DFT results

r2SCAN meta-GGA gives SnZnSbP (Cc, no. 9) (temperature: 300, carriers: electrons, doping: 19) an ion-clamped dielectric constant passed to AMSET of 14.2, a total (electronic + ionic) dielectric constant passed to AMSET of 16.3, an effective energy of the polar optical phonons of 31 meV and a longitudinal modulus used as AMSET input of 104 GPa.
r2SCAN meta-GGA predicts that SbSiTe₃ (R-3, no. 148) (temperature: 300, carriers: holes, doping: 19) has an ion-clamped dielectric constant passed to AMSET of 15.1.